Simulation summary

PBE predicts that a (10$\bar{1}$0)-oriented In$_{2}$BiTe$_{3}$ surface (P$\bar{3}$m1) (15.3 Å film) has a vacuum work function of 4.0 eV. WC predicts that Fe (Im$\bar{3}$m) has a net spin moment of 2.0 μB per atom. Experiment gives it a saturation moment per atom of 2.22 μB (bulk). PBE gives AlBAs$_{2}$ (C2/m) a ΔE$_{f}$ of 0.0 eV/atom. r2SCAN gives a (10$\bar{1}$0)-oriented NiMoP$_{2}$ surface (P6$_{3}$/mmc) (14.5 Å film) (remark: doubtful: it includes the strain energy of another functional's geometry) a surface energy of 1.8 J/m². PBE gives Ga substituting for Cd in Cd2TeSe (P-4m2) (1 in 16) (remark: doubtful) a substitution energy E$_{sub}$ of 0.7 eV. PBE predicts that a (100)-oriented ZrTaIr$_{2}$Si$_{2}$ surface (Pmn2$_{1}$) (5.8 Å film) has an electronic DOS in a window of about ±0.2 eV centered on the Fermi energy of 0.877 states/eV per atom. PBEsol predicts that S$_\text{N}$ (site 3 of 4) in α-Si$_{3}$N$_{4}$ (1 in 16) (remark: doubtful: it includes the strain energy of another functional's geometry) has a substitution energy E$_{sub}$ of 4.9 eV. PBE+D3 gives Al$_\text{In}$ (q = 0) (site 2 of 3) in In$_{5}$AlSb$_{6}$ (Pmm2) (24-atom cell) a theoretical energy gap between occupied and unoccupied states of 0.098 eV.